Relaxed structures from a DFT study of one H2 molecule in amorphous GeSe2

They can include metastable forms, forms that only their symmetry keeps from distorting, and reference structures, such as a clean host or a free molecule. Many lattices were held, and may come from another functional. Learned potentials proposed many of the starting structures, and made any amorphous part.

A cell of the film with one added H2 (34 Ge, 2 H and 68 Se atoms), relaxed in r2SCAN+rVV10:
104
Lattice="14.4029 -0.4137 -0.1666 -0.4284 14.7986 0.2895 -0.1702 0.2859 14.8278" pbc="T T T"
Ge 5.521 6.89 0.262
Se 5.361 4.502 0.522
Se 8.909 5.433 0.481
Se 9.085 12.689 0.828
Se 0.685 12.645 0.95
Se 9.653 1.901 1.003
Se 5.683 11.383 1.12
Se 12.742 5.048 1.444
Ge 6.908 13.386 1.356
Ge 3.405 8.186 1.988
Se 13.558 8.903 2.123
Se 5.679 7.745 2.498
Se 0.719 1.438 2.591
Se 1.874 6.495 2.612
Ge 5.093 4.33 2.882
Ge 12.559 6.896 2.919
Se 2.572 10.102 3.046
Se 11.643 -0.252 3.099
Se 7.446 -0.109 3.051
Ge 4.46 11.523 3.141
Se 4.58 1.99 3.187
Se 3.416 13.626 3.241
Se 7.183 4.734 3.945
Se 10.443 7.225 3.996
Ge 2.334 2.048 4.144
Ge 3.303 5.459 4.149
Ge 13.844 -0.129 4.292
Se -0.227 12.711 4.341
Se 13.845 6.437 4.879
Se 5.989 11.023 4.89
Ge 10.425 0.025 5.061
Ge 1.897 13.314 5.094
Se 11.418 3.459 5.231
Ge 6.71 13.252 5.218
Se 9.362 2.205 5.255
Ge 6.39 1.774 5.367
Se 1.892 4.028 5.351
Se 4.363 6.845 5.74
Ge 11.933 7.452 5.86
Se 2.316 0.587 6
Ge 6.138 5.233 6.038
Se 12.09 9.819 6.011
Se 8.887 12.838 6.047
Se 1.594 9.98 6.716
Se 5.304 14.431 6.706
Se 12.166 0.349 6.815
Se 2.812 11.967 6.864
Se 5.395 3.23 7.057
Se 7.924 6.369 7.111
Ge 11.777 4.15 7.504
Ge 13.903 10.183 7.536
Se 13.976 3.398 7.978
Se 11.49 6.478 7.967
Se 1.663 6.777 8.193
Se 5.081 9.011 8.154
Se -0.172 12.908 8.243
Ge 12.064 13.171 8.643
Se 10.481 11.465 8.704
Ge 10.803 0.991 8.781
Se 8.638 0.084 8.931
Ge 6.737 7.417 8.87
Se 6.678 11.498 9.05
Se 10.261 3.263 9.098
Ge 3.62 7.566 9.346
Se 13.322 9.149 9.589
Ge 8.648 12.618 9.767
Se 2.394 0.286 10.021
Se 5.242 5.935 9.98
Ge 0.555 7.872 10.017
Se 8.565 8.302 10.104
Se 12.367 -0.131 10.197
Se 2.449 4.087 10.3
Ge 0.098 4.372 10.412
Se 5.992 0.061 10.88
Ge 7.326 10.171 10.938
Se 2.509 8.687 11.102
Se 13.656 5.949 11.165
Ge 1.862 2.103 11.477
Se 14.034 2.295 11.885
Se 8.646 11.832 12.013
Ge 3.397 14.567 12.137
Se 9.546 0.497 12.341
Se 5.615 9.405 12.385
Se -0.403 13.507 12.353
Se 7.197 3.407 12.507
Ge 7.231 1.021 12.653
Se 11.009 4.288 12.905
Se 3.335 12.296 12.858
Se 3.135 1.452 13.373
Se 7.003 7.706 13.454
Se 11.332 8.025 13.502
Se 0.442 9.832 13.5
Ge 1.09 12.145 13.602
H 2.01 5.032 13.704
Ge 8.995 3.694 14.04
H 1.541 4.794 14.233
Ge 12.976 13.053 14.341
Se 11.384 11.31 14.406
Se 3.318 8.258 14.454
Ge 10.18 0.269 14.611
Ge 11.033 5.96 14.592
Se 12.557 0.373 14.686
Se 6.124 0.655 14.707
Ge 12.848 9.461 14.659

A cell of the film with one added H2 (34 Ge, 2 H and 68 Se atoms), relaxed in r2SCAN+rVV10:
104
Lattice="14.4029 -0.4137 -0.1666 -0.4284 14.7986 0.2895 -0.1702 0.2859 14.8278" pbc="T T T"
Se 12.727 0.093 -0.133
Ge 5.517 6.891 0.262
Se 5.337 4.505 0.522
Se 8.909 5.444 0.487
Se 9.08 12.705 0.817
Se 9.649 1.91 1.009
Se 0.686 12.654 0.964
Se 5.682 11.393 1.127
Ge 6.905 13.398 1.359
Se 12.735 5.049 1.464
Ge 3.407 8.188 1.993
Se 13.56 8.902 2.136
Se 5.681 7.745 2.498
Se 0.713 1.439 2.605
Se 1.871 6.502 2.619
Ge 5.084 4.334 2.885
Ge 12.559 6.897 2.939
Se 11.645 -0.233 3.104
Se 7.45 -0.103 3.059
Se 2.581 10.102 3.061
H 10.757 10.607 3.132
Se 4.57 1.994 3.188
Ge 4.465 11.528 3.152
Se 3.415 13.628 3.254
H 10.41 11.202 3.421
Se 7.177 4.732 3.947
Se 10.448 7.232 4.02
Ge 2.331 2.052 4.155
Ge 3.298 5.464 4.154
Ge 13.844 -0.13 4.298
Se -0.229 12.711 4.351
Se 13.847 6.439 4.898
Se 6 11.029 4.897
Ge 10.434 0.035 5.071
Ge 1.895 13.315 5.107
Se 11.399 3.478 5.239
Ge 6.719 13.258 5.227
Se 9.358 2.206 5.268
Ge 6.382 1.782 5.373
Se 1.888 4.034 5.358
Se 4.362 6.85 5.742
Ge 11.941 7.463 5.881
Se 2.312 0.591 6.011
Ge 6.132 5.235 6.041
Se 12.116 9.83 6.026
Se 8.898 12.847 6.056
Se 1.611 9.985 6.74
Se 5.314 14.435 6.718
Se 12.181 0.356 6.818
Se 2.821 11.977 6.878
Se 5.386 3.235 7.064
Se 7.922 6.362 7.115
Ge 11.768 4.161 7.515
Ge 13.919 10.188 7.558
Se 13.969 3.407 7.972
Se 11.488 6.488 7.985
Se 1.67 6.787 8.201
Se 5.089 9.016 8.155
Se -0.16 12.915 8.26
Se 10.493 11.474 8.713
Ge 12.076 13.18 8.654
Ge 10.809 0.997 8.782
Se 8.645 0.088 8.932
Ge 6.741 7.419 8.873
Se 10.26 3.267 9.109
Se 6.688 11.502 9.055
Ge 3.629 7.575 9.353
Se 13.33 9.149 9.605
Ge 8.656 12.624 9.773
Se 2.405 0.267 10.017
Se 5.246 5.941 9.987
Ge 0.569 7.88 10.028
Se 8.57 8.303 10.108
Se 12.372 -0.118 10.204
Se 2.458 4.07 10.248
Ge 0.111 4.375 10.402
Se 6.006 0.056 10.884
Ge 7.335 10.174 10.943
Se 2.521 8.709 11.102
Se 13.684 5.947 11.177
Ge 1.882 2.102 11.455
Se 14.063 2.306 11.886
Se 8.656 11.835 12.018
Ge 3.409 14.562 12.135
Se 9.549 0.519 12.34
Se 5.622 9.409 12.387
Se -0.401 13.513 12.367
Se 7.193 3.419 12.517
Ge 7.231 1.033 12.658
Se 11.012 4.293 12.917
Se 3.339 12.298 12.874
Se 3.152 1.462 13.356
Se 7.005 7.708 13.458
Se 11.346 8.025 13.508
Se 0.445 9.841 13.514
Ge 1.093 12.154 13.618
Ge 8.993 3.704 14.047
Se 11.386 11.312 14.425
Ge 12.975 13.057 14.355
Se 3.314 8.26 14.458
Ge 10.179 0.285 14.61
Ge 11.036 5.964 14.604
Se 6.121 0.666 14.711
Ge 12.851 9.464 14.672

A cell of the film with one added H2 (34 Ge, 2 H and 68 Se atoms), relaxed in r2SCAN+rVV10:
104
Lattice="14.4029 -0.4137 -0.1666 -0.4284 14.7986 0.2895 -0.1702 0.2859 14.8278" pbc="T T T"
Se 12.751 0.09 -0.093
Ge 5.55 6.888 0.277
Se 5.363 4.502 0.537
Se 8.93 5.435 0.513
Se 9.128 12.695 0.879
Se 9.674 1.912 1.045
Se 0.667 12.623 1.045
Se 5.763 11.36 1.172
Ge 6.949 13.384 1.403
Se 12.754 5.044 1.506
Ge 3.443 8.184 2.011
Se 13.576 8.906 2.178
Se 5.716 7.738 2.515
Se 0.724 1.469 2.615
Se 1.897 6.507 2.642
Ge 5.106 4.332 2.9
Ge 12.575 6.901 2.972
Se 11.649 -0.216 3.144
Se 7.473 -0.104 3.096
Se 2.62 10.097 3.081
Se 4.59 1.994 3.206
Ge 4.503 11.526 3.168
Se 3.445 13.628 3.221
Se 7.202 4.719 3.959
Se 10.459 7.227 4.05
Ge 2.347 2.061 4.165
Ge 3.325 5.465 4.175
Ge 13.857 -0.099 4.318
Se -0.245 12.743 4.335
Se 13.863 6.449 4.934
Se 6.027 11.031 4.925
Ge 10.448 0.044 5.117
Ge 1.898 13.319 5.052
Se 9.372 2.214 5.333
Se 11.416 3.485 5.293
Ge 6.743 13.258 5.263
Ge 6.4 1.772 5.399
Se 1.918 4.036 5.384
Se 4.399 6.849 5.759
Ge 11.948 7.465 5.912
Se 2.334 0.572 5.998
Ge 6.164 5.226 6.054
Se 12.092 9.833 6.057
Se 8.918 12.853 6.103
Se 1.573 9.971 6.65
Se 5.322 14.426 6.743
Se 2.822 11.935 6.777
Se 12.205 0.372 6.855
Se 5.403 3.233 7.08
Se 7.967 6.335 7.13
Ge 11.798 4.17 7.565
Ge 13.93 10.194 7.551
Se 14.006 3.421 8.01
Se 11.512 6.499 8.023
Se 1.728 6.786 8.227
Se 5.15 9.002 8.169
Se -0.119 12.918 8.248
Se 10.551 11.49 8.746
Ge 12.13 13.197 8.678
Ge 10.853 1.003 8.835
Ge 6.794 7.397 8.89
Se 8.688 0.092 8.994
Se 6.771 11.486 9.054
Se 10.304 3.272 9.17
Ge 3.684 7.578 9.377
Se 13.389 9.162 9.617
H 3.752 12.177 9.578
Ge 8.712 12.624 9.81
Se 5.291 5.934 10.012
Ge 0.623 7.887 10.045
Se 2.43 0.233 10.091
Se 8.621 8.281 10.129
H 3.265 11.918 10.082
Se 12.436 -0.109 10.237
Se 2.508 4.051 10.283
Ge 0.164 4.378 10.44
Ge 7.386 10.158 10.952
Se 2.575 8.718 11.123
Se 13.748 5.958 11.208
Se 5.597 14.825 11.223
Ge 1.921 2.094 11.504
Se 14.106 2.318 11.931
Se 8.695 11.815 12.047
Ge 3.438 14.544 12.214
Se 9.582 0.493 12.389
Se 5.665 9.404 12.396
Se -0.365 13.514 12.434
Se 7.226 3.395 12.538
Ge 7.265 1.009 12.694
Se 11.04 4.287 12.948
Se 3.378 12.314 13.053
Se 3.191 1.471 13.409
Se 7.041 7.7 13.476
Se 11.381 8.01 13.54
Se 0.474 9.838 13.561
Ge 1.11 12.151 13.703
Ge 9.019 3.694 14.074
Se 11.397 11.294 14.446
Ge 12.981 13.044 14.408
Se 3.349 8.263 14.476
Ge 11.061 5.955 14.639
Ge 10.207 0.278 14.661
Ge 12.875 9.457 14.711
Se 6.161 0.649 14.752

A cell of the film with one added H2 (34 Ge, 2 H and 68 Se atoms), relaxed in r2SCAN+rVV10:
104
Lattice="14.4029 -0.4137 -0.1666 -0.4284 14.7986 0.2895 -0.1702 0.2859 14.8278" pbc="T T T"
Ge 5.54 6.902 0.278
Se 5.32 4.516 0.506
Se 8.891 5.425 0.517
Se 9.007 12.706 0.783
Se 0.715 12.77 0.858
Se 9.596 1.897 0.952
Se 5.581 11.408 1.059
Ge 6.825 13.404 1.291
Se 12.701 4.966 1.446
Ge 3.406 8.193 1.986
Se 13.626 8.771 2.165
Se 5.673 7.742 2.522
Se 0.673 1.417 2.562
Se 1.86 6.51 2.598
Ge 5.056 4.321 2.863
Ge 12.539 6.803 2.933
Se 11.63 -0.259 3.027
Se 7.386 -0.089 2.985
Se 2.545 10.099 3.038
Se 4.526 1.983 3.143
Ge 4.419 11.532 3.109
Se 3.377 13.634 3.214
Se 7.145 4.706 3.932
Se 10.426 7.227 3.975
Ge 2.29 2.039 4.111
Ge 3.272 5.453 4.13
Ge 13.811 -0.173 4.238
Se -0.238 12.676 4.305
Se 5.984 11.027 4.82
Se 13.774 6.291 4.912
Ge 10.42 0.019 4.992
Ge 1.875 13.305 5.071
Se 9.33 2.179 5.209
Se 11.345 3.489 5.193
Ge 6.685 13.261 5.151
Ge 6.339 1.758 5.328
Se 1.841 4.021 5.309
Se 4.331 6.821 5.739
Ge 11.911 7.433 5.851
Se 12.184 9.793 5.916
Se 2.268 0.583 5.97
Ge 6.088 5.192 6.024
Se 8.867 12.834 5.952
Se 12.178 0.372 6.723
Se 1.654 9.968 6.728
Se 5.283 14.408 6.667
Se 2.843 11.977 6.827
Se 5.326 3.189 7.026
Se 7.89 6.282 7.106
Ge 11.701 4.161 7.477
Ge 13.946 10.181 7.5
Se 13.914 3.445 7.943
Se 11.414 6.488 7.956
Se 1.661 6.795 8.19
Se 5.112 8.978 8.167
Se -0.127 12.913 8.19
Se 10.549 11.465 8.486
Ge 12.104 13.193 8.538
Ge 10.773 0.968 8.692
Se 8.65 -0.022 8.899
Ge 6.729 7.342 8.873
Se 10.189 3.227 9.047
Se 6.748 11.452 9.13
Ge 3.622 7.561 9.354
Se 13.318 9.16 9.544
Ge 8.775 12.529 9.716
Se 2.251 0.301 9.97
Se 5.208 5.902 10.002
Ge 0.559 7.899 10.009
Se 12.354 -0.133 10.111
Se 8.6 8.169 10.079
Se 2.375 4.09 10.272
Ge 0.028 4.408 10.381
Se 5.85 0.268 10.767
Ge 7.474 10.08 10.945
Se 2.515 8.714 11.092
Se 13.635 5.994 11.155
Ge 1.748 2.114 11.439
Se 13.928 2.335 11.847
Se 9.06 11.593 11.889
Se 13.818 12.922 12.115
Ge 3.298 14.601 12.051
Se 9.427 0.487 12.273
Se 5.736 9.428 12.409
Se 7.136 3.466 12.491
Ge 7.13 1.076 12.595
Se 3.254 12.307 12.709
Se 10.943 4.318 12.872
H 6.756 12.646 13.041
Se 2.99 1.42 13.337
H 6.044 12.734 13.26
Se 7.066 7.703 13.511
Ge 1.035 12.151 13.543
Se 11.32 8.028 13.563
Se 0.447 9.818 13.559
Ge 8.937 3.718 14.02
Ge 12.923 13.033 14.326
Se 3.36 8.29 14.45
Ge 10.094 0.272 14.533
Se 12.477 0.368 14.577
Se 6.029 0.674 14.646
Ge 11.011 5.94 14.602
Ge 12.862 9.424 14.731
Se 11.384 11.282 14.68

A cell of the film with one added H2 (34 Ge, 2 H and 68 Se atoms), relaxed in r2SCAN+rVV10:
104
Lattice="14.4688 0.1733 -0.3084 0.1747 14.6776 0.3222 -0.3135 0.3205 15.156" pbc="T T T"
Ge 10.179 3.696 0.06
Ge 1.482 3.262 0.338
Se 0.729 5.534 0.476
Se 4.132 7.569 0.54
Se 11.581 9.054 0.588
Ge 2.454 9.228 0.598
Se 6.35 12.495 0.559
Se 12.202 4.722 0.829
Ge 14.355 0.934 0.865
Ge 4.809 14.393 0.952
Ge 6.824 2.934 1.252
Se 8.205 9.945 1.546
Se 0.281 13.046 1.606
Se 10.307 13.098 1.554
Se 12.227 1.488 1.827
Se 9.101 2.853 1.987
Se 6.049 5.103 1.968
Se 5.664 1.16 2.266
Se 1.524 2.013 2.365
Ge 10.158 8.727 2.475
Se 1.384 9.519 2.696
Ge 5.633 11.974 2.739
Se 9.395 6.539 2.82
Ge 11.553 5.55 2.946
Se 3.72 13.309 2.88
Se 5.27 9.625 3.049
Ge 9.114 11.703 3.048
Se 13.292 7.136 3.204
Ge 11.598 14.227 3.208
Ge 3.205 9.646 4.196
Ge 6.132 4.62 4.297
Se 10.431 10.161 4.337
Se 7.348 12.581 4.324
Se 9.909 0.263 4.571
Se 13.159 13.059 4.555
Se 11.512 3.967 4.726
Se 7.313 2.621 4.821
Se 3.957 4.016 5.108
Se 2.593 11.572 5.442
Ge 13.275 7.586 5.547
Se 14.293 9.726 5.547
Se 3.43 7.759 5.589
Se 7.046 6.436 5.658
Ge 5.287 2.291 6.04
Se 4.655 14.756 6.211
Ge 11.693 13.862 6.274
Se 11.085 7.624 6.445
Ge 10.592 5.325 6.464
Ge 1.544 8.288 6.937
Se 10.648 11.871 7.125
Se 8.3 5.214 7.169
Se 0.335 6.266 7.295
Se 12.552 0.66 7.416
Ge 3.13 11.347 7.741
Se 5.51 11.543 7.854
Ge 10.444 1.855 8.013
Se 2.115 2.287 7.993
Se 5.997 2.748 8.244
Se 11.771 4.138 8.238
Se 1.745 13.205 8.313
Ge 3.431 14.877 8.256
Se 2.256 9.445 8.89
Se 3.777 5.815 8.971
Se 12.868 9.318 9.023
Ge 3.9 3.44 9.088
Ge 9.831 12.346 9.298
Se 8.129 14.004 9.557
Ge 6.033 12.829 9.786
Se 8.908 10.244 9.863
Se 9.844 6.99 10.204
Se 4.53 14.554 10.349
Se 10.958 1.329 10.381
Ge 11.127 5.026 10.492
Se 11.719 12.965 10.608
Ge 11.962 7.936 10.725
Ge 12.878 10.917 10.769
Se 7.764 3.613 10.903
Se 13.157 5.963 11.282
Se 3.734 3.173 11.438
Ge 3.77 5.545 11.351
Ge 9.998 3.093 11.547
Se 0.598 11.554 11.518
Se 5.799 11.601 11.805
Ge 8.018 10.863 11.98
Se 2.071 6.916 12.243
Se 11.898 9.55 12.458
Se 5.614 6.429 12.604
H 7.287 14.844 12.618
Ge 7.168 4.677 12.942
H 6.708 14.55 12.989
Se 7.997 8.904 13.312
Se 9.36 12.251 13.431
Se 10.452 2.273 13.717
Se 14.177 2.357 13.926
Ge 0.554 11.33 13.864
Se 3.191 0.685 13.996
Se 8.94 5.829 14.025
Se 6.445 2.767 14.101
Ge 2.483 6.275 14.535
Se 0.182 9.039 14.498
Se 13.329 12.973 14.464
Se 3.313 4.039 14.594
Ge 9.341 10.273 14.689
Se 2.731 11.621 14.72

A cell of the film with one added H2 (34 Ge, 2 H and 68 Se atoms), relaxed in r2SCAN+rVV10:
104
Lattice="14.4688 0.1733 -0.3084 0.1747 14.6776 0.3222 -0.3135 0.3205 15.156" pbc="T T T"
Ge 10.188 3.684 0.056
Ge 1.492 3.256 0.304
Se 0.728 5.524 0.442
Se 4.132 7.558 0.557
Se 11.583 9.064 0.603
Ge 2.458 9.221 0.621
Se 6.341 12.487 0.564
Se 12.206 4.72 0.827
Ge 14.374 0.932 0.866
Ge 4.802 14.386 0.952
Ge 6.836 2.9 1.22
Se 8.204 9.956 1.552
Se 0.288 13.042 1.618
Se 10.313 13.098 1.561
Se 12.258 1.488 1.86
Se 6.074 5.08 1.923
Se 9.108 2.821 1.97
Se 5.669 1.15 2.259
Se 1.547 2.031 2.338
Ge 10.151 8.733 2.482
Se 1.391 9.52 2.72
Ge 5.63 11.974 2.747
Se 9.398 6.54 2.818
Ge 11.559 5.556 2.942
Se 3.717 13.309 2.89
Se 5.273 9.624 3.06
Ge 9.112 11.711 3.058
Se 13.299 7.142 3.204
Ge 11.606 14.222 3.216
Ge 3.214 9.647 4.217
Ge 6.138 4.608 4.256
Se 10.418 10.159 4.349
Se 7.344 12.589 4.33
Se 9.908 0.266 4.568
Se 13.127 13.012 4.57
Se 11.511 3.973 4.721
Se 7.332 2.624 4.806
H 1.415 0.609 5.028
Se 3.964 3.988 5.061
H 0.711 0.392 5.154
Se 2.618 11.575 5.466
Se 7.033 6.436 5.617
Ge 13.284 7.587 5.551
Se 3.44 7.755 5.604
Se 14.304 9.726 5.564
Ge 5.309 2.294 6.027
Se 4.726 14.738 6.24
Ge 11.67 13.845 6.28
Se 11.093 7.629 6.447
Ge 10.583 5.333 6.455
Ge 1.554 8.284 6.952
Se 8.284 5.234 7.145
Se 10.576 11.885 7.139
Se 0.341 6.262 7.3
Se 12.55 0.648 7.403
Ge 3.16 11.346 7.763
Se 2.135 2.288 7.95
Se 5.54 11.545 7.899
Ge 10.445 1.85 8.006
Se 6.003 2.784 8.229
Se 11.761 4.141 8.228
Se 1.783 13.204 8.346
Ge 3.462 14.882 8.261
Se 2.275 9.442 8.904
Se 3.777 5.832 8.959
Se 12.863 9.303 9.028
Ge 3.897 3.455 9.065
Ge 9.829 12.356 9.336
Se 8.146 14.024 9.655
Ge 6.044 12.851 9.825
Se 8.894 10.256 9.889
Se 9.842 6.979 10.217
Se 10.978 1.32 10.37
Se 4.549 14.592 10.366
Ge 11.13 5.017 10.492
Se 11.75 12.953 10.606
Ge 11.961 7.925 10.734
Ge 12.888 10.897 10.777
Se 7.782 3.594 10.886
Ge 3.768 5.554 11.339
Se 13.161 5.953 11.281
Se 3.707 3.183 11.414
Ge 10.014 3.075 11.543
Se 0.61 11.522 11.536
Se 5.803 11.658 11.862
Ge 8.01 10.879 12.007
Se 2.087 6.947 12.235
Se 11.9 9.536 12.468
Se 5.623 6.402 12.602
Ge 7.172 4.64 12.927
Se 7.998 8.912 13.329
Se 9.372 12.261 13.442
Se 10.467 2.262 13.715
Se 14.175 2.343 13.917
Ge 0.557 11.314 13.883
Se 3.181 0.682 14
Se 8.928 5.806 14.022
Se 6.456 2.715 14.069
Ge 2.488 6.281 14.522
Se 0.182 9.028 14.528
Se 13.335 12.963 14.48
Se 3.322 4.045 14.564
Ge 9.346 10.283 14.699
Se 2.735 11.609 14.735

A cell of the film with one added H2 (34 Ge, 2 H and 68 Se atoms), relaxed in r2SCAN+rVV10:
104
Lattice="14.4688 0.1733 -0.3084 0.1747 14.6776 0.3222 -0.3135 0.3205 15.156" pbc="T T T"
Ge 10.171 3.694 0.071
Ge 1.489 3.246 0.356
Se 0.734 5.515 0.505
Se 4.128 7.555 0.575
Se 11.56 9.025 0.6
Ge 2.447 9.211 0.634
Se 6.347 12.501 0.574
Se 12.191 4.723 0.845
Ge 14.363 0.921 0.882
Ge 4.798 14.393 0.964
Ge 6.82 2.917 1.246
Se 8.196 9.937 1.569
Se 0.302 13.037 1.633
Se 10.318 13.082 1.572
Se 12.227 1.475 1.826
Se 6.075 5.104 1.949
Se 9.096 2.827 1.988
Se 5.636 1.173 2.277
Se 1.53 1.998 2.384
Ge 10.148 8.719 2.497
Se 1.379 9.507 2.733
Ge 5.632 11.978 2.755
Se 9.391 6.532 2.855
Se 3.719 13.311 2.898
Ge 11.551 5.545 2.967
Se 5.261 9.629 3.066
Ge 9.116 11.696 3.064
Se 13.298 7.124 3.227
Ge 11.6 14.222 3.224
Ge 3.203 9.653 4.226
Ge 6.135 4.634 4.283
Se 7.351 12.581 4.338
Se 10.437 10.159 4.353
Se 9.905 0.275 4.573
Se 13.154 13.062 4.584
Se 11.499 3.963 4.745
Se 7.315 2.639 4.824
Se 3.954 4.028 5.078
Se 2.599 11.586 5.463
Ge 13.284 7.587 5.57
Se 3.444 7.779 5.635
Se 14.295 9.731 5.573
Se 7.029 6.451 5.66
Ge 5.284 2.316 6.034
Se 4.663 14.775 6.219
Ge 11.682 13.881 6.291
Ge 10.58 5.339 6.471
Se 11.089 7.634 6.458
Ge 1.548 8.304 6.972
Se 8.285 5.232 7.171
Se 10.61 11.912 7.156
Se 0.342 6.28 7.331
Se 12.543 0.689 7.421
Ge 3.142 11.373 7.761
Ge 3.258 0.227 7.936
Se 5.524 11.578 7.881
Ge 10.434 1.883 8.015
Se 2.102 2.306 7.973
Se 5.976 2.794 8.239
Se 11.759 4.163 8.25
Se 1.753 13.229 8.329
Se 2.265 9.475 8.918
Se 3.743 5.835 8.986
Se 12.843 9.329 9.042
Ge 3.871 3.462 9.083
H 6.387 7.862 9.29
H 6.146 8.569 9.254
Ge 9.84 12.398 9.343
Se 8.139 14.055 9.638
Ge 6.041 12.874 9.811
Se 8.906 10.296 9.887
Se 9.818 7.008 10.216
Se 10.952 1.347 10.379
Se 4.53 14.598 10.357
Ge 11.102 5.044 10.502
Se 11.749 12.988 10.636
Ge 11.937 7.949 10.745
Ge 12.872 10.921 10.795
Se 7.75 3.613 10.904
Se 13.129 5.976 11.306
Se 3.71 3.176 11.432
Ge 3.749 5.548 11.366
Ge 9.985 3.102 11.552
Se 0.603 11.522 11.555
Se 5.801 11.677 11.847
Ge 8.009 10.898 12.004
Se 2.059 6.92 12.274
Se 11.881 9.557 12.482
Se 5.596 6.408 12.634
Ge 7.151 4.654 12.951
Se 7.975 8.918 13.31
Se 9.361 12.258 13.469
Se 10.456 2.284 13.719
Se 14.183 2.345 13.943
Ge 0.547 11.309 13.901
Se 3.171 0.678 14.012
Se 8.91 5.821 14.042
Se 6.45 2.727 14.095
Se 0.17 9.021 14.542
Se 13.327 12.953 14.507
Se 3.315 4.027 14.604
Ge 2.483 6.263 14.561
Ge 9.324 10.263 14.705
Se 2.726 11.6 14.752

A cell of the film with one added H2 (34 Ge, 2 H and 68 Se atoms), relaxed in r2SCAN+rVV10:
104
Lattice="14.4688 0.1733 -0.3084 0.1747 14.6776 0.3222 -0.3135 0.3205 15.156" pbc="T T T"
Ge 10.178 3.697 0.048
Ge 1.494 3.25 0.348
Se 0.742 5.522 0.487
Se 4.133 7.565 0.537
Se 11.569 9.034 0.585
Ge 2.452 9.221 0.607
Se 6.351 12.496 0.566
Se 12.203 4.717 0.819
Ge 14.37 0.924 0.883
Ge 4.808 14.392 0.958
Ge 6.83 2.913 1.226
Se 8.204 9.938 1.561
Se 0.302 13.038 1.63
Se 10.314 13.091 1.568
Se 12.231 1.475 1.821
Se 6.071 5.094 1.927
Se 9.105 2.828 1.965
Se 5.661 1.164 2.265
Se 1.538 2.007 2.381
Ge 10.157 8.716 2.481
Se 1.383 9.505 2.707
Ge 5.638 11.972 2.746
Se 9.403 6.526 2.83
Ge 11.561 5.535 2.943
Se 3.726 13.308 2.89
Se 5.263 9.622 3.05
Ge 9.122 11.693 3.059
Se 13.309 7.11 3.208
Ge 11.6 14.225 3.221
Ge 3.203 9.647 4.207
Ge 6.143 4.623 4.26
Se 10.447 10.151 4.34
Se 7.354 12.567 4.336
Se 9.909 0.278 4.575
Se 13.147 13.052 4.576
Se 11.501 3.952 4.722
Se 7.337 2.637 4.8
Se 3.973 4.008 5.074
Se 2.597 11.579 5.445
Ge 13.282 7.577 5.549
Se 14.286 9.723 5.546
Se 7.04 6.449 5.623
Se 3.434 7.772 5.616
Ge 5.315 2.299 6.021
Se 4.713 14.75 6.215
Ge 11.677 13.865 6.287
Se 11.09 7.621 6.439
Ge 10.584 5.326 6.452
Ge 1.538 8.301 6.951
Se 8.287 5.237 7.148
Se 10.588 11.896 7.137
Se 0.34 6.274 7.313
Se 12.547 0.658 7.427
Ge 3.124 11.365 7.747
Ge 3.276 0.217 7.913
Se 2.145 2.313 7.914
Se 5.505 11.545 7.888
Ge 10.441 1.877 7.981
Se 6.008 2.772 8.228
Se 11.774 4.153 8.225
Se 1.751 13.238 8.298
Se 2.233 9.475 8.902
Se 3.788 5.837 8.964
Se 12.84 9.322 9.031
Ge 3.905 3.46 9.054
Ge 9.811 12.37 9.325
Se 8.12 14.034 9.629
Ge 6.022 12.854 9.809
Se 8.874 10.271 9.885
Se 9.828 6.987 10.205
Se 4.517 14.587 10.348
Se 10.895 1.321 10.355
H 13.926 2.55 10.508
Ge 11.121 5.028 10.478
H 0.037 2.814 10.64
Se 11.717 12.968 10.617
Ge 11.941 7.937 10.735
Ge 12.86 10.914 10.782
Se 7.749 3.645 10.887
Ge 3.756 5.544 11.342
Se 13.144 5.968 11.281
Se 3.705 3.172 11.401
Ge 9.977 3.101 11.526
Se 0.581 11.546 11.537
Se 5.789 11.679 11.858
Ge 7.995 10.894 12.005
Se 2.059 6.914 12.241
Se 11.877 9.548 12.469
Se 5.587 6.411 12.627
Ge 7.154 4.667 12.942
Se 7.969 8.919 13.316
Se 9.36 12.257 13.455
Se 10.458 2.287 13.693
Se 14.186 2.342 13.944
Ge 0.542 11.324 13.883
Se 3.183 0.689 14.008
Se 8.914 5.83 14.034
Se 6.453 2.732 14.074
Ge 2.486 6.266 14.53
Se 0.175 9.032 14.514
Se 13.325 12.966 14.501
Se 3.313 4.026 14.576
Ge 9.329 10.268 14.696
Se 2.723 11.616 14.73
